| Formula | Symmetry | Method | Volume [A^3/atom] |
|---|---|---|---|
| Ti2Mo2C3 | C2/m | r2SCAN meta-GGA | 11.4 |